Computed values

[DFT (PBEsol)] NdNi4Cu [Cmmm], -0.75% (001) biaxial strain: strain component in the direction normal to (001) = 0.448 %
[DFT (PBEsol)] RhNi4 [I4/mmm], +1% (001) biaxial strain: strain component in the direction normal to (001) = -1.289 %
[DFT (PBEsol)] Mn4Ni5 [I4/mmm], +3% biaxial strain in the (001) plane (remark: not the ground state): strain component in the direction normal to (001) = -3.603 %
[DFT (r2SCAN)] Zr5TaGe4 [P4/m], +1% biaxial strain in the (001) plane: strain component in the direction normal to (001) = -0.863 %
[hybrid DFT (HSE06)] CsK2RhO2 [I4/mmm], +1% (001) biaxial strain: strain component in the direction normal to (001) = -0.781 %
[DFT (PBEsol)] BaVNiP2 [I-4m2], +2% (001) biaxial strain: strain component in the direction normal to (001) = -1.973 %
[DFT (r2SCAN)] TiMn2Fe5 [I4/mmm], +3% (001) biaxial strain (remark: doubtful): strain component in the direction normal to (001) = -3.774 %
[DFT (PBEsol)] CrPd3 [I4/mmm], -2.4% (001) biaxial strain: strain component in the direction normal to (001) = 2.849 %
[DFT (PBEsol)] RuNi2Pt2Pd [P4/mmm], +1% (001) biaxial strain: strain component in the direction normal to (001) = -1.284 %
[DFT (r2SCAN)] PtAgCuAl [Pmmm], +1.6% biaxial strain in the (001) plane: strain component in the direction normal to (001) = -1.879 %
[DFT (r2SCAN)] Pb3Sn2Se5 [I4/mmm], -0.5% (001) biaxial strain: strain component in the direction normal to (001) = 0.080 %
[DFT (PBEsol)] CrPt5 [P4/mmm], -0.5% biaxial strain in the (001) plane: strain component in the direction normal to (001) = 0.537 %
[DFT (PBEsol)] CaCuFeGe2 [I-4m2], -1.2% (001) biaxial strain (remark: not the ground state): strain component in the direction normal to (001) = 1.290 %
[DFT (r2SCAN)] MoPd8 [I4/mmm], -1.5% (001) biaxial strain: strain component in the direction normal to (001) = 1.992 %
[DFT (PBEsol)] SmAsSe [P4/nmm], -3.6% (001) biaxial strain: strain component in the direction normal to (001) = 3.594 %
[DFT (r2SCAN)] Rb2Cu2TiS4 [P4_2/mcm], -0.5% (001) biaxial strain: strain component in the direction normal to (001) = 0.383 %
[DFT (r2SCAN)] Sc4In3N7 [I4/mmm], -0.5% biaxial strain in the (001) plane: strain component in the direction normal to (001) = 0.397 %
[DFT (PBEsol)] Co2PtNi [P4/mmm], -0.8% biaxial strain in the (001) plane: strain component in the direction normal to (001) = 0.829 %
[DFT (r2SCAN)] WCr2PtC [P4/mmm], -0.5% biaxial strain in the (001) plane: strain component in the direction normal to (001) = 0.137 %
[DFT (r2SCAN)] CsRbIrCl4Br2 [I-4m2], +3.6% biaxial strain in the (001) plane: strain component in the direction normal to (001) = -4.412 %
[DFT (r2SCAN)] SrPtCuGa2 [P4/nmm], +1% (001) biaxial strain: strain component in the direction normal to (001) = -1.513 %
[hybrid DFT (HSE06)] CuAu-ordered copper indium sulfide [P-4m2], +0.8% (001) biaxial strain: strain component in the direction normal to (001) = -1.114 %
[DFT (PBEsol)] LaCoGe [P4/nmm], -1.5% biaxial strain in the (001) plane: strain component in the direction normal to (001) = 1.880 %
[hybrid DFT (HSE06)] BaMoS4 [I4_1/a], +1.6% (001) biaxial strain: strain component in the direction normal to (001) = -1.685 %
[DFT (r2SCAN)] Sr3Cu2Fe2O5S2 [I4/mmm], +1% (001) biaxial strain: strain component in the direction normal to (001) = -0.965 %
[DFT (PBEsol)] MnPt3Ni4 [P4/mmm], -1% (001) biaxial strain (remark: not the ground state): strain component in the direction normal to (001) = 1.568 %
[hybrid DFT (HSE06)] NaCaIrH6 [P4/nmm], +0.8% (001) biaxial strain: strain component in the direction normal to (001) = -0.401 %
[hybrid DFT (HSE06)] LiCd2InSe4 [I-42m], +1.5% biaxial strain in the (001) plane: strain component in the direction normal to (001) = -1.944 %
[DFT (PBEsol)] Sc5CoGa4 [P4/mmm], -2% biaxial strain in the (001) plane: strain component in the direction normal to (001) = 3.275 %
[DFT (r2SCAN)] Mg2Mo4NiRh5 [I4/mmm], -1% (001) biaxial strain: strain component in the direction normal to (001) = 1.024 %
[DFT (r2SCAN)] Zr5Cu3 [P4/mmm], +1.5% (001) biaxial strain: strain component in the direction normal to (001) = -1.841 %
[DFT (PBEsol)] Sc3CoAg2 [P4/mmm], +1.5% (001) biaxial strain: strain component in the direction normal to (001) = -1.827 %